Relaxed structures from a DFT study of Au at the Σ13 (320)[001] symmetric tilt grain boundary in fcc Cu

They can include metastable forms and reference structures, such as a clean host or a free molecule. Learned potentials proposed many of the starting structures, and made any amorphous part.

A periodic cell (AuCu149), relaxed in r2SCAN with the first 24 atoms held:
150
Lattice="5.3635 6.4461 0 -5.3635 6.4461 0 0 0 25.2424" pbc="T T T"
Cu -1.787 2.502 0
Cu 1.788 2.502 0
Cu -3.575 6.273 0
Cu 0 6.273 0
Cu 3.576 6.273 0
Cu 0 8.948 0
Cu -1.787 4.928 1.133
Cu 1.788 4.928 1.133
Cu 0 11.374 1.133
Cu 0 1.008 1.271
Cu -1.787 7.453 1.271
Cu 1.788 7.454 1.271
Cu 0 3.432 1.736
Cu -1.787 9.878 1.736
Cu 1.788 9.878 1.736
Cu 0 3.432 23.506
Cu -1.787 9.878 23.506
Cu 1.788 9.878 23.506
Cu 0 1.008 23.971
Cu -1.787 7.453 23.971
Cu 1.788 7.454 23.971
Cu -1.787 4.928 24.109
Cu 1.788 4.928 24.109
Cu 0 11.374 24.109
Cu -3.576 5.952 2.446
Cu 0 5.955 2.445
Cu 3.575 5.955 2.445
Cu -3.576 8.452 2.708
Cu -0.002 8.452 2.709
Cu 3.577 8.452 2.709
Cu -1.785 4.429 3.432
Cu 1.788 4.431 3.432
Cu -0.003 10.875 3.432
Cu 0.002 0.51 3.806
Cu -1.79 6.957 3.806
Cu 1.788 6.96 3.808
Cu 0.003 2.962 4.273
Cu -1.792 9.408 4.273
Cu 1.787 9.408 4.266
Cu -3.575 5.439 4.874
Cu 0.001 5.448 4.872
Cu 3.575 5.448 4.872
Cu -3.576 7.938 5.248
Cu -0.007 7.941 5.245
Cu 3.582 7.941 5.245
Cu -1.782 3.951 5.842
Cu 1.788 3.957 5.842
Cu -0.006 10.398 5.842
Cu -1.794 6.436 6.295
Cu 1.788 6.449 6.296
Cu 0.006 12.883 6.295
Cu 0.009 2.481 6.747
Cu -1.798 8.927 6.748
Cu 1.787 8.929 6.722
Cu -3.576 4.93 7.346
Cu 0.003 4.949 7.337
Cu 3.573 4.949 7.337
Cu -3.577 7.428 7.726
Cu -0.019 7.437 7.717
Cu 3.592 7.437 7.717
Cu -1.769 3.474 8.303
Cu 1.788 3.478 8.31
Cu -0.019 9.92 8.303
Cu -1.797 5.914 8.793
Cu 1.788 5.942 8.782
Cu 0.009 12.36 8.793
Cu 1.787 8.459 9.09
Cu 0.021 2.004 9.175
Cu -1.81 8.45 9.175
Cu -3.576 4.417 9.89
Cu 0.04 4.46 9.863
Cu 3.535 4.46 9.863
Cu -3.576 6.919 10.174
Cu -0.034 6.92 10.151
Cu 3.609 6.92 10.151
Cu -1.679 3.071 10.805
Cu -0.11 9.517 10.804
Cu 1.787 2.996 10.876
Cu -1.792 5.434 11.348
Cu 0.004 11.88 11.348
Cu 1.787 5.399 11.363
Cu 0.002 1.5 11.502
Cu -1.791 7.947 11.502
Au 1.788 8.073 11.551
Cu -0.003 3.9 12.642
Cu -3.575 6.615 12.635
Cu -1.787 10.346 12.641
Cu -0.025 6.536 12.663
Cu 3.601 6.536 12.662
Cu 1.788 10.46 12.669
Cu -0.01 1.482 13.773
Cu -1.777 7.928 13.773
Cu -1.805 5.395 13.92
Cu 1.788 5.355 13.917
Cu 1.788 7.831 13.922
Cu 0.017 11.841 13.92
Cu -1.805 2.963 14.393
Cu 1.788 2.954 14.378
Cu 0.019 9.409 14.392
Cu -3.575 6.897 15.091
Cu -0.038 6.874 15.124
Cu 3.614 6.874 15.124
Cu -3.576 4.392 15.378
Cu -0.01 4.386 15.353
Cu 3.585 4.386 15.353
Cu 0.007 1.971 16.084
Cu -1.794 8.417 16.084
Cu 1.788 8.421 16.148
Cu 1.788 5.896 16.446
Cu -1.805 5.884 16.473
Cu 0.017 12.33 16.473
Cu -1.78 3.441 16.935
Cu 1.788 3.448 16.919
Cu -0.008 9.887 16.936
Cu -3.575 7.407 17.529
Cu -0.011 7.408 17.541
Cu 3.587 7.408 17.541
Cu -3.576 4.904 17.914
Cu 0.002 4.917 17.894
Cu 3.572 4.917 17.894
Cu 0.007 2.46 18.5
Cu -1.794 8.906 18.5
Cu 1.788 8.906 18.527
Cu 1.788 6.42 18.944
Cu -1.792 6.417 18.956
Cu 0.005 12.863 18.956
Cu -1.78 3.932 19.403
Cu 1.788 3.934 19.396
Cu -0.007 10.378 19.402
Cu -3.575 7.923 20.001
Cu -0.003 7.924 20.004
Cu 3.581 7.924 20.004
Cu -3.576 5.425 20.375
Cu 0.002 5.43 20.368
Cu 3.573 5.43 20.368
Cu 0.004 2.949 20.972
Cu -1.791 9.395 20.972
Cu 1.788 9.397 20.98
Cu 0.001 0.501 21.44
Cu -1.789 6.947 21.439
Cu 1.788 6.948 21.435
Cu -1.784 4.421 21.811
Cu 1.788 4.422 21.809
Cu -0.003 10.867 21.811
Cu -3.575 8.446 22.537
Cu 0 8.446 22.536
Cu 3.577 8.447 22.536
Cu -3.576 5.948 22.798
Cu 0.001 5.949 22.796
Cu 3.575 5.949 22.796

A slab (AuCu150), relaxed in r2SCAN with the first 24 atoms held:
151
Lattice="5.3635 6.4461 0 -5.3635 6.4461 0 0 0 37.28" pbc="T T F"
Cu 0.001 3.443 16.398
Cu -1.787 9.889 16.398
Cu 1.788 9.889 16.398
Cu 0.001 1.024 16.873
Cu -1.787 7.47 16.873
Cu 1.788 7.47 16.873
Cu -1.787 4.942 17.011
Cu 1.788 4.942 17.011
Cu 0.001 11.388 17.011
Cu -1.787 2.52 18.138
Cu 1.788 2.519 18.138
Cu -3.575 6.287 18.144
Cu 0.001 6.287 18.144
Cu 3.576 6.287 18.144
Cu 0.001 8.966 18.138
Cu -1.787 4.937 19.281
Cu 1.788 4.937 19.281
Cu 0.001 11.383 19.281
Cu 0.001 1.023 19.424
Cu -1.787 7.469 19.424
Cu 1.788 7.469 19.424
Cu 0.001 3.444 19.907
Cu -1.787 9.89 19.907
Cu 1.788 9.89 19.907
Au -1.785 10.445 5.793
Cu -0.018 1.489 6.492
Cu -1.785 7.941 6.46
Cu 1.811 7.935 6.492
Cu -1.786 5.492 6.938
Cu 1.764 5.484 6.894
Cu 0.028 11.93 6.895
Cu 1.748 2.979 7.339
Cu 0.044 9.425 7.339
Cu -1.785 2.997 7.357
Cu -3.573 6.949 7.824
Cu 0.003 6.948 7.824
Cu 3.578 6.955 7.836
Cu -3.566 4.466 8.29
Cu -0.005 4.466 8.29
Cu 3.578 4.482 8.349
Cu 0.005 2.007 8.855
Cu -1.785 8.435 8.877
Cu 1.788 8.454 8.855
Cu -1.786 5.964 9.346
Cu 1.78 5.965 9.341
Cu 0.013 12.411 9.342
Cu -1.786 3.484 9.826
Cu 1.786 3.48 9.817
Cu 0.005 9.927 9.817
Cu 3.577 7.45 10.343
Cu 0.005 7.45 10.35
Cu -3.577 7.45 10.35
Cu -3.571 4.964 10.8
Cu -0.001 4.964 10.8
Cu 3.577 4.965 10.798
Cu 0 2.486 11.329
Cu -1.787 8.935 11.343
Cu 1.791 8.932 11.329
Cu -0.001 0.012 11.826
Cu -1.786 6.462 11.822
Cu 1.791 6.458 11.826
Cu -1.787 3.964 12.287
Cu 1.787 3.964 12.28
Cu 0.004 10.41 12.281
Cu 3.577 7.951 12.849
Cu -3.576 7.952 12.85
Cu 0.003 7.952 12.85
Cu -3.573 5.462 13.261
Cu 0 5.462 13.261
Cu 3.577 5.459 13.259
Cu 0.001 2.972 13.832
Cu -1.786 9.42 13.838
Cu 1.79 9.418 13.832
Cu 0.001 0.527 14.32
Cu -1.787 6.974 14.319
Cu 1.79 6.973 14.32
Cu -1.786 4.441 14.705
Cu 1.788 4.441 14.702
Cu 0.003 10.887 14.702
Cu -3.575 8.464 15.41
Cu 0.001 8.464 15.409
Cu 3.576 8.464 15.412
Cu -3.575 5.969 15.692
Cu 0 5.968 15.692
Cu 3.577 5.967 15.69
Cu -3.575 5.969 20.596
Cu 0 5.969 20.596
Cu 3.576 5.97 20.595
Cu -3.575 8.465 20.884
Cu 0 8.465 20.885
Cu 3.576 8.465 20.883
Cu -1.787 4.444 21.593
Cu 1.789 4.445 21.594
Cu 0.001 10.891 21.594
Cu 0.001 0.53 21.972
Cu -1.787 6.976 21.972
Cu 1.789 6.976 21.971
Cu 0.001 2.976 22.46
Cu -1.787 9.422 22.459
Cu 1.789 9.422 22.46
Cu -3.574 5.467 23.027
Cu 0.001 5.467 23.028
Cu 3.577 5.467 23.027
Cu -3.574 7.956 23.444
Cu 0.001 7.956 23.444
Cu 3.577 7.956 23.444
Cu -1.787 3.97 24.016
Cu 1.789 3.97 24.017
Cu 0.001 10.415 24.017
Cu 0.001 0.019 24.469
Cu -1.787 6.466 24.469
Cu 1.789 6.466 24.469
Cu 0.001 2.492 24.96
Cu -1.787 8.939 24.959
Cu 1.789 8.939 24.959
Cu -3.574 4.971 25.486
Cu 0.001 4.971 25.487
Cu 3.577 4.971 25.486
Cu -3.574 7.46 25.946
Cu 0.001 7.46 25.946
Cu 3.577 7.46 25.946
Cu -1.786 3.484 26.482
Cu 1.789 3.484 26.483
Cu 0.001 9.93 26.483
Cu -1.786 5.969 26.953
Cu 1.79 5.969 26.953
Cu 0.002 12.415 26.953
Cu 0.002 2.011 27.442
Cu -1.786 8.457 27.442
Cu 1.79 8.457 27.442
Cu 0.002 4.482 27.95
Cu 3.578 4.482 27.95
Cu -3.574 4.482 27.95
Cu -3.574 6.979 28.416
Cu 0.002 6.979 28.416
Cu 3.578 6.979 28.416
Cu -1.785 2.982 28.999
Cu 1.791 2.982 29
Cu 0.003 9.428 29
Cu -1.786 5.468 29.464
Cu 1.791 5.468 29.464
Cu 0.002 11.914 29.464
Cu 0.002 1.516 29.915
Cu -1.785 7.962 29.915
Cu 1.79 7.962 29.916
Cu 0.003 3.998 30.352
Cu -1.785 10.443 30.353
Cu 1.79 10.443 30.353
Cu -3.574 6.476 30.772
Cu 0.002 6.477 30.771
Cu 3.578 6.476 30.772

A slab (AuCu149), relaxed in r2SCAN with the first 24 atoms held:
150
Lattice="5.3635 6.4461 0 -5.3635 6.4461 0 0 0 37.28" pbc="T T F"
Cu 0.001 3.443 16.398
Cu -1.787 9.889 16.398
Cu 1.788 9.889 16.398
Cu 0.001 1.024 16.873
Cu -1.787 7.47 16.873
Cu 1.788 7.47 16.873
Cu -1.787 4.942 17.011
Cu 1.788 4.942 17.011
Cu 0.001 11.388 17.011
Cu -1.787 2.52 18.138
Cu 1.788 2.519 18.138
Cu -3.575 6.287 18.144
Cu 0.001 6.287 18.144
Cu 3.576 6.287 18.144
Cu 0.001 8.966 18.138
Cu -1.787 4.937 19.281
Cu 1.788 4.937 19.281
Cu 0.001 11.383 19.281
Cu 0.001 1.023 19.424
Cu -1.787 7.469 19.424
Cu 1.788 7.469 19.424
Cu 0.001 3.444 19.907
Cu -1.787 9.89 19.907
Cu 1.788 9.89 19.907
Cu 0.002 1.496 6.511
Cu -1.785 7.942 6.511
Cu 1.79 7.942 6.51
Cu -1.786 5.474 6.94
Cu 1.79 5.474 6.94
Cu 0.002 11.92 6.94
Cu -1.786 2.986 7.361
Cu 1.79 2.986 7.36
Cu 0.002 9.432 7.361
Cu -3.574 6.944 7.83
Cu 0.002 6.944 7.83
Cu 3.578 6.944 7.83
Cu -3.573 4.456 8.283
Cu 0.002 4.456 8.283
Cu 3.578 4.455 8.283
Cu 0.002 2.005 8.867
Cu -1.786 8.451 8.867
Cu 1.79 8.451 8.867
Cu -1.786 5.961 9.348
Cu 1.79 5.961 9.347
Cu 0.002 12.407 9.347
Cu -1.786 3.484 9.825
Cu 1.789 3.485 9.825
Cu 0.002 9.931 9.825
Cu -3.574 7.449 10.347
Cu 0.001 7.449 10.347
Cu 3.577 7.449 10.347
Cu -3.574 4.963 10.798
Cu 0.001 4.963 10.798
Cu 3.577 4.963 10.798
Cu 0.001 2.487 11.334
Cu -1.787 8.933 11.334
Cu 1.789 8.933 11.334
Cu 0.001 0.013 11.824
Cu -1.787 6.459 11.824
Cu 1.789 6.459 11.824
Cu -1.787 3.963 12.285
Cu 1.789 3.963 12.285
Cu 0.001 10.409 12.285
Cu -3.575 7.951 12.85
Cu 0.001 7.951 12.85
Cu 3.577 7.951 12.85
Cu -3.575 5.461 13.26
Cu 0.001 5.461 13.259
Cu 3.577 5.461 13.26
Cu 0.001 2.972 13.834
Cu -1.787 9.418 13.834
Cu 1.789 9.418 13.834
Cu 0.001 0.526 14.32
Cu -1.787 6.973 14.32
Cu 1.789 6.973 14.32
Cu -1.787 4.44 14.704
Cu 1.789 4.44 14.704
Cu 0.001 10.886 14.703
Cu -3.575 8.464 15.411
Cu 0.001 8.463 15.41
Cu 3.576 8.463 15.411
Cu -3.575 5.968 15.692
Cu 0.001 5.967 15.691
Cu 3.576 5.967 15.692
Cu -3.575 5.969 20.596
Cu 0.001 5.969 20.595
Cu 3.576 5.969 20.596
Cu -3.575 8.464 20.883
Cu 0.001 8.464 20.882
Cu 3.576 8.464 20.883
Cu -1.787 4.444 21.592
Cu 1.79 4.444 21.592
Cu 0.001 10.891 21.593
Cu 0.001 0.53 21.972
Cu -1.786 6.975 21.973
Cu 1.789 6.975 21.973
Cu 0.001 2.975 22.46
Cu -1.786 9.421 22.461
Cu 1.789 9.421 22.46
Cu -3.573 5.466 23.027
Cu 0.002 5.466 23.026
Cu 3.577 5.466 23.027
Cu -3.573 7.956 23.443
Cu 0.002 7.954 23.444
Cu 3.576 7.956 23.443
Cu -1.787 3.968 24.014
Cu 1.79 3.968 24.014
Cu 0.001 10.415 24.015
Cu 0.001 0.018 24.468
Cu -1.785 6.464 24.472
Cu 1.788 6.464 24.471
Cu 0.001 2.49 24.957
Cu -1.785 8.937 24.961
Cu 1.787 8.937 24.961
Cu -3.573 4.971 25.485
Cu 0.002 4.969 25.483
Cu 3.576 4.97 25.486
Cu -3.572 7.457 25.945
Cu 0.002 7.458 25.949
Cu 3.575 7.457 25.944
Cu -1.787 3.481 26.477
Cu 1.79 3.481 26.478
Cu 0.002 9.931 26.48
Cu -1.782 5.967 26.958
Cu 1.787 5.966 26.958
Cu 0.002 12.414 26.95
Cu 0.002 2.007 27.436
Cu -1.786 8.454 27.448
Cu 1.791 8.454 27.448
Cu -3.571 4.482 27.947
Cu 0.003 4.474 27.948
Cu 3.576 4.481 27.948
Cu -3.576 6.978 28.417
Cu 0.003 6.98 28.419
Cu 3.579 6.978 28.417
Cu -1.782 2.985 28.994
Cu 1.787 2.983 28.996
Cu 0.004 9.435 28.986
Cu -1.8 5.464 29.455
Cu 1.806 5.462 29.455
Cu 0.003 11.918 29.458
Cu 0 1.518 29.913
Cu -1.815 7.984 29.924
Cu 1.823 7.984 29.925
Cu 0.001 3.972 30.367
Cu -1.776 10.447 30.351
Cu 1.783 10.449 30.351
Cu -3.587 6.477 30.782
Cu 3.591 6.472 30.783
Au 0.004 6.502 31.008

A slab (AuCu149), relaxed in r2SCAN with the first 24 atoms held:
150
Lattice="5.3635 6.4461 0 -5.3635 6.4461 0 0 0 37.28" pbc="T T F"
Cu 0.001 3.443 16.398
Cu -1.787 9.889 16.398
Cu 1.788 9.889 16.398
Cu 0.001 1.024 16.873
Cu -1.787 7.47 16.873
Cu 1.788 7.47 16.873
Cu -1.787 4.942 17.011
Cu 1.788 4.942 17.011
Cu 0.001 11.388 17.011
Cu -1.787 2.52 18.138
Cu 1.788 2.519 18.138
Cu -3.575 6.287 18.144
Cu 0.001 6.287 18.144
Cu 3.576 6.287 18.144
Cu 0.001 8.966 18.138
Cu -1.787 4.937 19.281
Cu 1.788 4.937 19.281
Cu 0.001 11.383 19.281
Cu 0.001 1.023 19.424
Cu -1.787 7.469 19.424
Cu 1.788 7.469 19.424
Cu 0.001 3.444 19.907
Cu -1.787 9.89 19.907
Cu 1.788 9.89 19.907
Cu 0.002 1.497 6.509
Cu -1.786 7.943 6.509
Cu 1.79 7.944 6.509
Cu -1.786 5.475 6.939
Cu 1.79 5.476 6.939
Cu 0.002 11.921 6.938
Cu -1.786 2.987 7.359
Cu 1.79 2.987 7.359
Cu 0.002 9.433 7.359
Cu -3.574 6.945 7.828
Cu 0.002 6.945 7.828
Cu 3.577 6.945 7.828
Cu -3.574 4.457 8.281
Cu 0.002 4.457 8.281
Cu 3.578 4.457 8.281
Cu 0.002 2.006 8.866
Cu -1.786 8.453 8.866
Cu 1.79 8.453 8.865
Cu -1.786 5.962 9.346
Cu 1.79 5.962 9.346
Cu 0.002 12.408 9.346
Cu -1.786 3.486 9.824
Cu 1.789 3.486 9.824
Cu 0.001 9.932 9.824
Cu -3.575 7.45 10.346
Cu 0.001 7.45 10.346
Cu 3.577 7.45 10.346
Cu -3.574 4.964 10.797
Cu 0.001 4.963 10.797
Cu 3.577 4.963 10.797
Cu 0.001 2.487 11.333
Cu -1.787 8.933 11.333
Cu 1.789 8.934 11.333
Cu 0.001 0.013 11.823
Cu -1.787 6.459 11.823
Cu 1.789 6.459 11.823
Cu -1.787 3.964 12.284
Cu 1.789 3.964 12.284
Cu 0.001 10.409 12.284
Cu -3.575 7.951 12.849
Cu 0.001 7.951 12.849
Cu 3.576 7.951 12.85
Cu -3.575 5.461 13.259
Cu 0.001 5.461 13.259
Cu 3.577 5.461 13.259
Cu 0.001 2.972 13.833
Cu -1.787 9.418 13.833
Cu 1.789 9.418 13.834
Cu 0.001 0.527 14.32
Cu -1.787 6.973 14.319
Cu 1.789 6.973 14.32
Cu -1.787 4.44 14.703
Cu 1.789 4.441 14.703
Cu 0.001 10.887 14.703
Cu -3.575 8.464 15.41
Cu 0 8.463 15.41
Cu 3.576 8.463 15.411
Cu -3.575 5.968 15.691
Cu 0 5.968 15.691
Cu 3.576 5.968 15.691
Cu -3.575 5.969 20.595
Cu 0.001 5.969 20.596
Cu 3.576 5.968 20.596
Cu -3.575 8.464 20.883
Cu 0.001 8.464 20.883
Cu 3.576 8.464 20.882
Cu -1.786 4.443 21.593
Cu 1.789 4.443 21.594
Cu 0.001 10.889 21.593
Cu 0.001 0.528 21.973
Cu -1.787 6.974 21.973
Cu 1.789 6.974 21.972
Cu 0.001 2.974 22.459
Cu -1.787 9.42 22.459
Cu 1.789 9.42 22.459
Cu -3.574 5.464 23.026
Cu 0.001 5.464 23.028
Cu 3.578 5.464 23.028
Cu -3.574 7.954 23.443
Cu 0.001 7.953 23.442
Cu 3.578 7.954 23.442
Cu -1.787 3.967 24.017
Cu 1.789 3.966 24.018
Cu 0.001 10.413 24.017
Cu 0.002 0.016 24.47
Cu -1.788 6.462 24.47
Cu 1.789 6.461 24.47
Cu 0 2.49 24.959
Cu -1.786 8.936 24.959
Cu 1.789 8.934 24.956
Cu -3.574 4.969 25.484
Cu 0 4.966 25.487
Cu 3.578 4.966 25.488
Cu -3.574 7.459 25.945
Cu 0.001 7.454 25.943
Cu 3.577 7.454 25.943
Cu -1.791 3.48 26.483
Cu 1.789 3.478 26.486
Cu 0.006 9.927 26.483
Cu -1.787 5.966 26.956
Cu 1.79 5.961 26.953
Cu 0.003 12.412 26.956
Cu -0.002 2.009 27.44
Cu 1.79 8.445 27.437
Cu -1.782 8.455 27.44
Cu -3.573 4.483 27.947
Cu 0.001 4.476 27.953
Cu 3.579 4.477 27.953
Cu -3.573 6.988 28.413
Cu 0.004 6.97 28.418
Cu 3.576 6.97 28.418
Cu -1.779 2.976 28.984
Cu 1.791 2.98 29.009
Cu -0.004 9.422 28.984
Cu -1.779 5.493 29.461
Cu 1.79 5.458 29.47
Cu -0.003 11.939 29.46
Cu -0.008 1.528 29.915
Cu 1.79 7.92 29.922
Cu -1.774 7.974 29.914
Cu -0.002 3.999 30.36
Cu -1.78 10.445 30.36
Au 1.79 10.42 30.593
Cu 0 6.472 30.785
Cu 3.58 6.473 30.785
Cu -3.573 6.566 30.795

A slab (AuCu149), relaxed in r2SCAN with the first 24 atoms held:
150
Lattice="5.3635 6.4461 0 -5.3635 6.4461 0 0 0 37.28" pbc="T T F"
Cu 0.001 3.443 16.398
Cu -1.787 9.889 16.398
Cu 1.788 9.889 16.398
Cu 0.001 1.024 16.873
Cu -1.787 7.47 16.873
Cu 1.788 7.47 16.873
Cu -1.787 4.942 17.011
Cu 1.788 4.942 17.011
Cu 0.001 11.388 17.011
Cu -1.787 2.52 18.138
Cu 1.788 2.519 18.138
Cu -3.575 6.287 18.144
Cu 0.001 6.287 18.144
Cu 3.576 6.287 18.144
Cu 0.001 8.966 18.138
Cu -1.787 4.937 19.281
Cu 1.788 4.937 19.281
Cu 0.001 11.383 19.281
Cu 0.001 1.023 19.424
Cu -1.787 7.469 19.424
Cu 1.788 7.469 19.424
Cu 0.001 3.444 19.907
Cu -1.787 9.89 19.907
Cu 1.788 9.89 19.907
Cu 0.003 1.543 6.507
Cu -1.879 7.862 6.454
Cu 1.885 7.862 6.454
Cu -1.808 5.451 6.936
Cu 1.813 5.451 6.936
Cu 0.002 12.002 6.906
Au 0.003 9.46 7.098
Cu -1.793 2.989 7.366
Cu 1.798 2.989 7.365
Cu 0.002 6.907 7.788
Cu -3.591 6.951 7.851
Cu 3.597 6.951 7.851
Cu 0.002 4.45 8.274
Cu -3.57 4.484 8.309
Cu 3.575 4.484 8.309
Cu -1.787 8.439 8.849
Cu 1.792 8.439 8.849
Cu 0.003 2.012 8.877
Cu -1.778 5.962 9.343
Cu 1.783 5.963 9.343
Cu 0.002 12.415 9.364
Cu -1.792 3.485 9.824
Cu 1.796 3.485 9.824
Cu 0.002 9.928 9.827
Cu 0.001 7.444 10.336
Cu -3.568 7.453 10.353
Cu 3.571 7.453 10.353
Cu -3.573 4.967 10.802
Cu 0.002 4.958 10.797
Cu 3.576 4.967 10.802
Cu 0.002 2.488 11.336
Cu -1.781 8.932 11.326
Cu 1.784 8.932 11.326
Cu 0.001 0.017 11.833
Cu -1.782 6.458 11.825
Cu 1.785 6.457 11.825
Cu -1.789 3.961 12.285
Cu 1.791 3.961 12.284
Cu 0.001 10.412 12.284
Cu 0.001 7.95 12.847
Cu -3.571 7.952 12.851
Cu 3.574 7.952 12.851
Cu -3.573 5.462 13.261
Cu 0.001 5.458 13.26
Cu 3.576 5.462 13.261
Cu 0.001 2.971 13.834
Cu -1.784 9.418 13.831
Cu 1.787 9.418 13.831
Cu 0.001 0.528 14.323
Cu -1.785 6.973 14.321
Cu 1.787 6.973 14.32
Cu -1.787 4.439 14.703
Cu 1.79 4.44 14.703
Cu 0.002 10.888 14.703
Cu -3.574 8.464 15.41
Cu 0.001 8.464 15.41
Cu 3.575 8.464 15.41
Cu -3.574 5.968 15.692
Cu 0 5.967 15.692
Cu 3.576 5.968 15.692
Cu -3.575 5.969 20.596
Cu 0 5.969 20.596
Cu 3.576 5.969 20.596
Cu -3.575 8.465 20.883
Cu 0 8.465 20.883
Cu 3.576 8.465 20.883
Cu -1.787 4.444 21.593
Cu 1.789 4.444 21.593
Cu 0.001 10.89 21.593
Cu 0.001 0.53 21.972
Cu -1.787 6.976 21.972
Cu 1.789 6.976 21.972
Cu 0.001 2.976 22.46
Cu -1.787 9.422 22.46
Cu 1.789 9.422 22.46
Cu -3.574 5.467 23.027
Cu 0.001 5.467 23.028
Cu 3.577 5.467 23.027
Cu -3.574 7.956 23.444
Cu 0.002 7.956 23.444
Cu 3.577 7.956 23.444
Cu -1.787 3.969 24.016
Cu 1.789 3.97 24.016
Cu 0.001 10.416 24.016
Cu 0.001 0.019 24.469
Cu -1.787 6.465 24.469
Cu 1.789 6.465 24.469
Cu 0.001 2.492 24.96
Cu -1.787 8.939 24.96
Cu 1.789 8.938 24.96
Cu -3.575 4.971 25.486
Cu 0.001 4.971 25.487
Cu 3.577 4.971 25.486
Cu -3.574 7.46 25.946
Cu 0.001 7.46 25.946
Cu 3.577 7.46 25.946
Cu -1.786 3.484 26.483
Cu 1.789 3.484 26.483
Cu 0.001 9.93 26.483
Cu -1.786 5.969 26.953
Cu 1.789 5.969 26.953
Cu 0.002 12.415 26.953
Cu 0.002 2.011 27.442
Cu -1.786 8.457 27.442
Cu 1.79 8.457 27.442
Cu -3.574 4.482 27.95
Cu 0.002 4.481 27.95
Cu 3.578 4.482 27.95
Cu -3.574 6.979 28.416
Cu 0.002 6.979 28.416
Cu 3.578 6.979 28.416
Cu -1.785 2.982 29
Cu 1.79 2.982 29
Cu 0.003 9.428 29
Cu -1.785 5.468 29.464
Cu 1.79 5.468 29.464
Cu 0.002 11.915 29.464
Cu 0.002 1.516 29.916
Cu -1.785 7.962 29.916
Cu 1.79 7.962 29.916
Cu 0.003 3.998 30.352
Cu -1.785 10.444 30.352
Cu 1.79 10.444 30.352
Cu -3.573 6.477 30.773
Cu 0.002 6.477 30.773
Cu 3.578 6.477 30.773
